Computed values

RPBE predicts that O at a vacancy of Ir near Ir on Al's site in IrAl (Pm-3m) (remark: not checked against measurements; may not be converged with the cell's size) has a formation energy relative to that of interstitial O next to a vacancy of Al of -0.58 eV.